Computed values

- LaNi4Ge (Cmmm): DFT-r2SCAN volume per atom 15 A^3/atom
- C22H24N4O4Zn (P-1): r2SCAN+rVV10 energy above the convex hull 210 meV atom⁻¹, atomisation energy per atom 4.86 eV atom⁻¹, volumetric mass density 1.48 g/cm³
- NbFeLaBaO6 (I-4, tetragonal): DFT-HSE06 largest magnitude of the magnetisation integrated over one Fe-centred atomic sphere 3.43 μB
- NpCs2O2Br4 (C2/m, monoclinic): r2SCAN+rVV10 energy above the convex hull 7 meV atom⁻¹, atomisation energy per atom 4.20 eV atom⁻¹, volumetric mass density 4.98 g/cm³, formation energy E_f calculated with spin–orbit coupling (SOC) -2.198 eV atom⁻¹